First-principles data

r2SCAN+rVV10 run on O vacancy near the interface of SiO₂ on both polar faces of 4H-SiC, 3.5 Å into the amorphous SiO2 from interface 1, the Si face, (0001), of 4H-SiC against SiO2, total charge 0, reaction: Si-Si + a free H atom → Si• + H-Si, or a bridge of H (remark: one path at one site in one model; the products have a lower arrangement; not checked against measurements) finished: E_final (ref. neutral site + isolated H atom) = -1.83 eV
HISS run on an O vacancy near the interface of orthorhombic HfO2(100) on amorphous SiO2, 5.0 Å into the amorphous SiO2 from interface 1, total charge 0, reaction: Si-Si + a free H atom → Si• + H-Si, or a bridge of H (remark: one path at one site in one model; an end point may not be fully relaxed; may include a change elsewhere in the stack; the path dips below its end; not checked against measurements) finished: E_final (ref. neutral site + isolated H atom) = -1.24 eV